Computed values

Task: estimate the r2SCAN meta-GGA result for Ni3MnSe6 (R3).
Answer: elastic constant (C15) 2.8 GPa

Task: estimate the r2SCAN+U result for Ca2MnTaO6 (P-1).
Answer: elastic constant (C45) -2.2 GPa, elastic constant (C46) -1.5 GPa and elastic constant (C56) 2.7 GPa

Task: estimate the r2SCAN meta-GGA result for NdCu4Au (F-43m).
Answer: elastic constant (C11) 176 GPa, elastic constant (C12) 96.2 GPa and elastic constant (C44) 34.4 GPa

Q: What does r2SCAN meta-GGA give for Sc3Ru4In (R-3m)?
A: The elastic constant (C11) is 249 GPa, the elastic constant (C12) is 118 GPa, the elastic constant (C13) is 111 GPa, the elastic constant (C33) is 257 GPa, the elastic constant (C44) is 72.0 GPa and the elastic constant (C14) is 0.6 GPa.

Q: What does r2SCAN meta-GGA give for Mn2CrSe4 (P-1)?
A: The elastic constant (C24) is 1.7 GPa, the elastic constant (C25) is 4.7 GPa, the elastic constant (C26) is -5.3 GPa, the elastic constant (C34) is -0.8 GPa, the elastic constant (C35) is 9.3 GPa and the elastic constant (C36) is -4.2 GPa.

Q: What does r2SCAN meta-GGA give for HfTaNiSi2 (C2/m)?
A: The elastic constant (C46) is 14.2 GPa.

Q: What does r2SCAN+rVV10 give for MgGeO3 (P21/m)?
A: The elastic constant (C46) is 13.4 GPa.

Q: What does r2SCAN meta-GGA give for Sc2TiRu2 (Cmmm) (remark: elastically unstable)?
A: The elastic constant (C11) is 269 GPa, the elastic constant (C12) is 49.3 GPa, the elastic constant (C13) is 25.9 GPa, the elastic constant (C22) is 127 GPa, the elastic constant (C23) is 21.7 GPa and the elastic constant (C33) is 272 GPa.